crystal, system, theory, remark, "C 1s core ionization energy (relative to the vacuum level of the surface with no adsorbate, calibrated using one experimental peak) [eV]"
α-cristobalite SiO2(101) surface with 2.4 OSi(CH3)3 and 2.4 OH groups per nm², "C atom (in a molecule with no bond to the surface; bonded to 2 H, O and C; one of 4 alike) of intact adsorbed Si(OEt)4, adsorbate coverage of 0.61 per nm²", PBEsol ΔSCF on r2SCAN+rVV10 geometries, "its lab check passed, but had no case like this; one of several forms of this termination", 291.28